Simulation summary

Formula  Space group  Method  Calculated Eg^dir [eV]  Hole eff. mass (directional harmonic avg.) [mₑ]
In3AlPSb3  Amm2  HSE12s  0.444  0.108